We ran r2SCAN molecular dynamics on the recoil ejection of SiHO from the surface of Si0.5Ge0.5(100)-(2×1):H, one H per dimer atom, with an added O areal density of 3.3 nm⁻² (SiHO (bridging ligands included) given a 11.79 eV kick normal to and out of the surface, 1 Si-Ge, 1 Si-O and 1 O-Si bonds to the surface, Si lying 1.36 Å below the top atom, 1.22 nm² lateral cell, 0 K, one MD run) and found that its attractive force drawing SiHO back to the surface after 7.86 fs is 7.44 eV/Å, its attractive force drawing SiHO back to the surface after 16.75 fs is 6.14 eV/Å, its attractive force drawing SiHO back to the surface after 28.75 fs is 3.31 eV/Å, its attractive force drawing SiHO back to the surface after 43.75 fs is 2.00 eV/Å, its attractive force drawing SiHO back to the surface after 63.25 fs is 1.21 eV/Å and its attractive force drawing SiHO back to the surface after 88.75 fs is 0.39 eV/Å.